DFT results

At the OFR2 level, Fe3CoSn4 (Im-3m) (remark: not the ground state) shows a DOS near E_F (about ±0.4 eV) of 0.999 states/eV per atom, a spin polarization near E_F of -6.48 % and a maximum local spin moment of 0.847 Bohr magnetons.
According to r2SCAN+D3(BJ), the Ba2GeO2S2 (010) surface (P2_1/m) (thickness t = 6.1 Å) has a γ_surf of 0.5 J/m².
At the v2-sregTM level, a Bi_Ti center in Sr3Ti2RhO9 (P-3m1) (1 out of 6) shows a DOS near E_F (about ±0.4 eV) of 0.249 states/eV per atom, a spin polarization near E_F of -36.95 %, a net spin magnetization integrated over the cell of 2.009 Bohr magnetons and a maximum local spin moment of 0.384 Bohr magnetons.
According to PBEsol, Rb2ZrCl6 (I4/m) has a G_Hill of 4.76 GPa, a modulus of elasticity (Hill average) of 12.37 GPa, a C11 of 21.24 GPa, a C12 of 5.68 GPa, a C13 of 7.43 GPa and a C33 of 11.85 GPa.